Simulation summary

* amorphous Al₂O₃ with 7.2 OH/nm², MoCl5 adsorbed on a full inhibitor layer of 1,3-diisopropylimidazol-2-ylidene (bound by IiPr → IiPr*; 0.9 per nm²), slab cell with a surface area of 1.11 nm²: r2SCAN+rVV10 (remark: one patch of a glass that a learned potential made; the slab has a lower form) shortest distance from the molecule's Cl to the surface's H 2.28 Å, shortest distance from the molecule's Mo to the surface's O 2.03 Å, height of the precursor's Mo above the undisturbed layer's top heavy atom -1.5 Å, net Bader charge of the adsorbed molecule -0.25 e
* NH₂/NH-terminated amorphous Si₃N₄ (4.3 NH₂/nm², 4.3 NH/nm²), HfCl4 adsorbed on a full inhibitor layer of acetic acid (bound by AcOH + NH2* → C2H3O2* + NH3; 4.3 per nm²), less one molecule per cell,, slab cell with a surface area of 1.16 nm²: r2SCAN+rVV10 (remark: one patch of a glass that a learned potential made; the slab has a lower form) shortest distance from the molecule's Cl to the surface's H 2.25 Å, shortest distance from the molecule's Hf to the surface's N 2.35 Å, shortest distance from the molecule's Hf to an inhibitor's O 2.14 Å, height of the precursor's Hf above the undisturbed layer's top heavy atom -0.6 Å, net Bader charge of the adsorbed molecule -0.13 e
* amorphous SiO₂ with 4.1 OH/nm², HfCl4 adsorbed on a full inhibitor layer of 2,2,6,6-tetramethyl-3,5-heptanedione (enol) (bound by Hthd + OH* → C11H19O2* + H2O; 1.4 per nm²), slab cell with a surface area of 1.45 nm²: r2SCAN+rVV10 (remark: one patch of a glass that a learned potential made; the reference layer relaxed to a lower form; the slab has a lower form) shortest distance from the molecule's Cl to the surface's H 2.21 Å, shortest distance from the molecule's Hf to an inhibitor's O 2.08 Å, height of the precursor's Hf above the undisturbed layer's top heavy atom -1.0 Å, net Bader charge of the adsorbed molecule -0.10 e
* amorphous HfO₂ with 6.7 OH/nm², MoCl5 adsorbed on a full inhibitor layer of acetylacetone (enol) (bound by Hacac + OH* → C5H7O2* + H2O; 3.3 per nm²), less one molecule per cell,, slab cell with a surface area of 1.19 nm²: r2SCAN+rVV10 (remark: one patch of a glass that a learned potential made) shortest distance from the molecule's Cl to the surface's H 2.52 Å, height of the precursor's Mo above the undisturbed layer's top heavy atom 1.0 Å, net Bader charge of the adsorbed molecule -0.40 e